| Crystal | System | Method | Remark | Result |
|---|---|---|---|---|
| elementary step TaCl₄* + * → TaCl₃* + Cl* on Al₃Ta(110) with Al termination | - | optB88-vdW//rev-vdW-DF2 | this method puts whole depositions too far uphill; the program warned about an electronic state | Δ_rE for separately adsorbed species 0.09 eV |
| the reaction SiBrCH3* → CH3* + SiBr* on Si-terminated TaSi2(10-12) | - | r2SCAN+rVV10//rev-vdW-DF2 | not checked against measurements | Δ_rE for separately adsorbed species -0.44 eV |
| OH- and NH-terminated β-Si₃N₄(0001) (6.0 OH/nm², 6.0 NH/nm²) | reaction N-H* + RuO4 → N-RuO3(OH)*, 1.50 nm² of surface per supercell | r2SCAN+rVV10 | not checked against measurements; the slab has a lower form | ΔE_rxn (separated reactants → adsorbed products) 1.17 eV |
| CH₃C(N)CH₂O(ads) → CH₃C(N)CHO(ads) + H(ads) on the Cu(111) surface | - | RPBE//rev-vdW-DF2 | not checked against measurements | Δ_rE for separately adsorbed species 0.07 eV |
| bare iridium(111) | reaction HfCl4 → HfCl3* + Cl*, 1.02 nm² of surface per supercell | optB88-vdW//r2SCAN+rVV10 | not checked against measurements | ΔE_rxn (separated reactants → adsorbed products) -1.35 eV |
| MoF₅* + B* → MoF₄* + BF* over Mo(110) at an B precoverage of 23.2 per nm² | slab area 1.12 × 10⁻¹⁴ cm² per cell | rev-vdW-DF2 | this method puts whole depositions too far uphill; a ligand has nearly left the adsorbed molecule; an adsorbed state may be short-lived | Δ_rE for separately adsorbed species -1.24 eV |
| the reaction RuOF4* → RuOF3* + F* on Ru(0001) | - | RPBE//rev-vdW-DF2 | this method puts whole depositions too far uphill | Δ_rE for separately adsorbed species -0.56 eV |
| amorphous HfO₂ with 6.7 OH per 100 Å² of surface | reaction [C4H9S]* + Hf(NEtMe)4 → NEtMe* + [C4H9S]Hf(NEtMe)3 (Hf(NEtMe)4 = tetrakis(ethylmethylamido)hafnium) at a full inhibitor layer of butanethiol (bound by BuSH + OH* → C4H9S* + H2O; 3.3 per nm²), 1.19 nm² of surface per supercell | HSE06-D3(BJ)//r2SCAN+rVV10 | not checked against measurements; one patch of a glass that a learned potential made | ΔE_rxn (separated reactants → adsorbed products) -0.50 eV; reaction energy from the separated reactants to the separated products 0.21 eV |
| dissociation of adsorbed Ti(NH₃)F₂ into adsorbed Ti(NH₃)F and F on the N/Ti-terminated TiN(100) surface | - | optB88-vdW//rev-vdW-DF2 | this method puts whole depositions too far uphill | Δ_rE for separately adsorbed species 1.33 eV |
| elementary step MoOCl* → MoO* + Cl* on Si-terminated MoSi₂(101̄1) (hexagonal phase) | - | RPBE//rev-vdW-DF2 | this method puts whole depositions too far uphill | Δ_rE for separately adsorbed species 0.32 eV |
| otherwise clean Si(001)-2×1 | reaction CH2* → CH* + H* (decomposition of an adsorbed fragment; the group's H moves to a surface Si atom that is bonded to its site) bridging neighbouring atoms of two dimers in one row (Si and Si), 2.36 nm² cell | r2SCAN+rVV10 | not checked against measurements | reaction energy for forming the product at the most favourable site found -0.26 eV |
| elementary step AlH₂* + * → AlH* + H* on RuAl(100) with Al termination | - | RPBE//rev-vdW-DF2 | this method puts whole depositions too far uphill | Δ_rE for separately adsorbed species 0.43 eV |